Computed values

HISS predicts that (O2)_i in low-density a-InGaZnO4 (ρ = 4.75 g cm⁻³) (at a site beside a void where it rests at charge 0 as a triplet O2 molecule, with O bonded to no metal, and O bonded to no metal, Fermi level at the conduction band minimum, against O2 gas) (remark: a learned potential made the glass; not checked against measurements, and a related check on crystals missed; without dispersion; one site in one model; includes a lasting rearrangement of the glass) has a formation energy (charge -2) of -1.02 eV.

optB88-vdW//rev-vdW-DF2 gives the PH2 adsorbate on the Ni/Si-terminated NiSi(111) facet (remark: the same calculation in rev-vdW-DF2 missed its lab check) a formation energy (against PH3(g) and H2(g)) of -1.01 eV.

RPBE//rev-vdW-DF2 gives adsorbed C2 on Ir(211) (remark: the same calculation in rev-vdW-DF2 missed its lab check) a formation energy (against CH4(g) and H2(g)) of 3.16 eV.

rev-vdW-DF2 gives adsorbed NCCN on Mo(110) (remark: this method missed its lab check) a formation energy (against NH3(g), CH4(g) and H2(g)) of 1.91 eV.

HSE gives interstitial O in amorphous In-Ga oxide (In:Ga = 2:1) (at a site where it rests at charge 0 as a peroxide ion, with O bonded to Ga at 1.86 Å, In at 2.17 Å, and O bonded to In at 2.22 Å, In at 2.52 Å, Fermi level at the conduction band minimum, against ½O2) (remark: a learned potential made the glass; not checked against measurements, and a related check on crystals missed; a single hole may be bound too weakly; one site in one model; includes a lasting rearrangement of the glass; a lower form of another sort isn't counted) a formation energy (charge -1) of 0.65 eV.

HSE06 (relaxed in HSE06) gives Cl on O's site in amorphous In-Ga-Zn oxide (In:Ga:Zn = 5:1:3) (at an O site originally bonded to Zn at 1.99 Å, In at 2.08 Å, Zn at 2.12 Å, In at 2.19 Å, Fermi level at the conduction band minimum, against ½Cl2 and ½O2) (remark: a learned potential made the glass; not checked against measurements; one site in one model; may include the glass's own relaxation; includes a lasting rearrangement of the glass) a formation energy (charge -1) of 3.56 eV.

DD-PBE0 gives an interstitially incorporated N2 molecule in amorphous gallium-zinc oxide (Ga:Zn molar ratio of 2:1) (at a site beside a void where it rests at charge 0 as an N2 molecule, with N bonded to no metal, and N bonded to no metal, Fermi level at the conduction band minimum, against N2 gas) (remark: a learned potential made the glass; not checked against measurements; without dispersion; one site in one model) a formation energy (charge 0) of 0.31 eV.

optB88-vdW//rev-vdW-DF2 gives SiIOC(CH3)(CHC(CH3)(O)) on the Si-terminated CoSi2(111) surface (remark: the same calculation in rev-vdW-DF2 missed its lab check) a formation energy (against CH4(g), H2O(g), SiH4(g), HI(g) and H2(g)) of 2.33 eV.

RPBE//rev-vdW-DF2 predicts that adsorbed CH3N(CH3)CH2CHN(CH3)CH3 on Co(0001) (remark: the same calculation in rev-vdW-DF2 missed its lab check) has a formation energy (against CH4(g), NH3(g) and H2(g)) of 8.13 eV.

rev-vdW-DF2 predicts that adsorbed Co(CO)2 on CoSi(100) (mixed Co/Si termination, SiCl precoverage 8.5 nm⁻²) (1.17 nm² cell) (remark: this method missed its lab check on clean surfaces; the layer rearranges into a higher form than its reference, and a lower one may exist; the search may have missed a lower arrangement of the layer) has a formation energy (against Co(s), CH4(g), H2O(g) and H2(g)) of 3.39 eV and a change in adsorption energy from the clean surface (positive if weaker) of 1.12 eV.

rev-vdW-DF2 gives C2 on O-precovered Ru(0001) (3.9 O/nm²) (1.02 nm² cell) (remark: this method missed its lab check on clean surfaces) a formation energy (against CH4(g) and H2(g)) of 3.59 eV and a change in adsorption energy from the clean surface (positive if weaker) of 0.65 eV.

RPBE//rev-vdW-DF2 gives CH3CCHC(CH3)O adsorbed on Al/Rh-terminated RhAl(110) (remark: the same calculation in rev-vdW-DF2 missed its lab check) a formation energy (against CH4(g), H2O(g) and H2(g)) of 6.39 eV.

optB88-vdW//rev-vdW-DF2 gives CF3CO adsorbed on Rh(111) (remark: the same calculation in rev-vdW-DF2 missed its lab check) a formation energy (against H2O(g), CH4(g), HF(g) and H2(g)) of 3.49 eV.

r2SCAN+rVV10//rev-vdW-DF2 predicts that SiF on the silicon-terminated IrSi(011) surface, Miller index referred to axes b < a < c (remark: the same calculation in rev-vdW-DF2 missed its lab check) has a formation energy (against HF(g), SiH4(g) and H2(g)) of -2.27 eV.

r2SCAN+rVV10//rev-vdW-DF2 gives SiBr2Cl(ads) on Si-terminated MoSi2(112), tetragonal phase (remark: the same calculation in rev-vdW-DF2 missed its lab check) a formation energy (against HCl(g), SiH4(g), HBr(g) and H2(g)) of -3.72 eV.

optB88-vdW//rev-vdW-DF2 gives CH3CCHCCH2 on Al-terminated theta-phase CuAl2(001) with a preadsorbed oxygen density of 10.9 × 10¹⁴ atoms/cm² (1.46 nm² cell) (remark: the same calculation in rev-vdW-DF2 missed its lab check on clean surfaces; the surface itself rearranges; the layer rearranges into a higher form than its reference, and a lower one may exist; the layer has a lower arrangement that the search missed; may include a further rebuilding of the surface) a formation energy (against CH4(g) and H2(g)) of 4.36 eV and a change in adsorption energy from the clean surface (positive if weaker) of 0.08 eV.

HSE gives an interstitial N2 molecule in amorphous In-Ga oxide (In:Ga = 1:2) (at a site beside a void where it rests at charge 0 as an N2 molecule, with N bonded to no metal, and N bonded to no metal, Fermi level at the conduction band minimum, against N2 gas) (remark: a learned potential made the glass; not checked against measurements; without dispersion; one site in one model) a formation energy (charge 0) of 2.47 eV.

optB88-vdW//rev-vdW-DF2 predicts that atomic N adsorbed on Si/Ti-terminated C54-TiSi2(131) (axes a < b < c) (remark: the same calculation in rev-vdW-DF2 missed its lab check) has a formation energy (against NH3(g) and H2(g)) of -0.90 eV.

r²SCAN predicts that a substitutional nitrogen impurity (N_O) in amorphous In-Ga-Zn-O of composition In:Ga:Zn = 2:1:1 (mean over sites, Fermi level at the conduction band minimum, against ½N2 and ½O2) (remark: a learned potential made the glass; not checked against measurements, and a related check on crystals missed) has a formation energy (charge +1) of 5.35 eV and a formation energy (charge -1) of 4.17 eV.

optB88-vdW//rev-vdW-DF2 predicts that the CH2C(O)CHCCH adsorbate on the Al/Ir-terminated IrAl(110) facet (remark: the same calculation in rev-vdW-DF2 missed its lab check) has a formation energy (against CH4(g), H2O(g) and H2(g)) of 5.11 eV.

r2SCAN+rVV10//rev-vdW-DF2 predicts that CH2CHCHC* on Al-terminated Al3Ti(110) (remark: the same calculation in rev-vdW-DF2 missed its lab check) has a formation energy (against CH4(g) and H2(g)) of 4.90 eV.

rev-vdW-DF2 predicts that Al(C2H5)3F* on Al-terminated Al3Ta(110) (remark: this method missed its lab check) has a formation energy (against Al(s), CH4(g), HF(g) and H2(g)) of 1.22 eV.

RPBE//rev-vdW-DF2 predicts that CCHCHCHCHC adsorbed on Si-terminated TiSi(210) (axes b < c < a) (remark: the same calculation in rev-vdW-DF2 missed its lab check) has a formation energy (against CH4(g) and H2(g)) of 8.74 eV.

DD-PBE0 gives molecular O2 trapped interstitially in an amorphous In/Ga/Zn oxide, In:Ga:Zn = 2:1:3 (at a site beside a void where it rests at charge 0 as a triplet O2 molecule, with O bonded to Zn at 2.29 Å, and O bonded to In at 2.55 Å, Fermi level at the conduction band minimum, against O2 gas) (remark: a learned potential made the glass; not checked against measurements, and a related check on crystals missed; without dispersion; one site in one model; includes a lasting rearrangement of the glass) a formation energy (charge -2) of -0.34 eV.

rev-vdW-DF2 gives Ni(CO)2* on Si-terminated NiSi2(111) (remark: this method missed its lab check) a formation energy (against Ni(s), CH4(g), H2O(g) and H2(g)) of 2.98 eV.

HISS gives the H interstitial near the SiO2/4H-SiC(1-100) interface (0.1 Å into the 4H-SiC from interface 1, bonded to 1 O at charge +1, bonded to 1 O at charge -1, Fermi level at the VBM of 4H-SiC, against H2 molecules) (remark: one site in one model; the H stays a proton, with its electrons on the stack's own atoms; its depth differs with its charge; not checked against measurements) a formation energy (charge -1) of 3.90 eV.

HSE gives fluorine interstitial defect in amorphous In-Ga-Zn oxide of metal composition In:Ga:Zn = 2:1:2 (mean over sites, Fermi level at the conduction band minimum, against ½F2) (remark: a learned potential made the glass; not checked against measurements) a formation energy (charge -1) of -2.87 eV.

HSE06 (relaxed in HSE06) predicts that an O vacancy holding two H in amorphous In-Zn oxide (In:Zn = 2:1) (mean over sites, Fermi level at the conduction band minimum, against ½O2 and ½H2) (remark: a learned potential made the glass; not checked against measurements) has a formation energy (charge +2) of 1.39 eV and a formation energy (charge 0) of 3.38 eV.

r2SCAN+rVV10//rev-vdW-DF2 gives Me-amd adsorbed on Ru/Si-terminated CsCl-type RuSi(110) (Me-amd: N,N'-dimethylacetamidinate) (remark: the same calculation in rev-vdW-DF2 missed its lab check) a formation energy (against CH4(g), NH3(g) and H2(g)) of 3.63 eV.

rev-vdW-DF2 predicts that MoO2(NH2)Cl on Mo/N-terminated β-Mo2N(001) (remark: this method missed its lab check) has a formation energy (against Mo(s), HCl(g), NH3(g), H2O(g) and H2(g)) of -5.50 eV.

r2SCAN+rVV10//rev-vdW-DF2 predicts that TaHCp2(NH) adsorbed on N-terminated ε-TaN(10-11) (remark: the same calculation in rev-vdW-DF2 missed its lab check) has a formation energy (against Ta(s), CH4(g), NH3(g) and H2(g)) of 7.66 eV.

HSE06 (relaxed in HSE06) predicts that interstitial O in amorphous In-Zn oxide (In:Zn = 1:1) (mean over sites, Fermi level at the conduction band minimum, against ½O2) (remark: a learned potential made the glass; not checked against measurements, and a related check on crystals missed) has a formation energy (charge -1) of 0.62 eV and a formation energy (charge -2) of -0.36 eV.